Calculated properties

Formula, Symmetry, Case, Theory, Remark, Result
ZnAl5, Cmmm, -, r2SCAN, -, density 3.523 g/cm³; mean distance to the nearest neighbour 2.805 Å; lattice constant a 3.966 Å; lattice constant b 11.98 Å; lattice constant c 3.975 Å; mean distance from the Al site to its 12 nearest neighbours 2.814 Å
VSiSe, "P4/nmm, No. 129", -, HSE06, doubtful: it includes the strain energy of another functional's geometry, formation energy -0.53 eV per atom
CrMn2Fe, "Fm-3m, No. 225", -, PET-OMat-S (machine-learned potential), doubtful: the cell is unstable against strain in DFT, shear modulus (Hill average) 75.31 GPa; Young's modulus (Hill average) 189.9 GPa; elastic constant C11 183.7 GPa; elastic constant C12 106.4 GPa; elastic constant C44 117.5 GPa; Poisson's ratio (Hill average) 0.261
LaReIn5, P4/mmm, -, PBEsol, -, formation energy -0.12 eV per atom
PtCo2PdNi4, "P-4m2, No. 115", -, optPBE-vdW, -, density of states within about 0.2 eV of the Fermi level 1.257 states/eV per atom; spin polarisation near the Fermi level -66.44 %; largest spin moment on one atom 1.770 μB
1T-PtS2, -, +2.25% shear strain between [11-20] and [0001], r2SCAN+D3(BJ), -, energy relative to the unstrained cell 0.776 meV/atom; shear stress 0.596 GPa
Mg3N2, P-3m1, -1.5% biaxial strain in the (11-20) plane, TM, -, "hole mass (harmonic mean over directions) 0.414 m_e; energy relative to the unstrained cell 3.486 meV/atom; mean in-plane stress, positive in tension -3.177 GPa"
GaNi2Al, "Fm-3m, No. 225", -, r2SCAN, -, density of states within about 0.2 eV of the Fermi level 0.411 states/eV per atom; mean Fermi velocity 7.366 10⁵ m/s; shear modulus (Hill average) 64.62 GPa; Young's modulus (Hill average) 172.8 GPa; elastic constant C11 209.5 GPa; elastic constant C12 159.8 GPa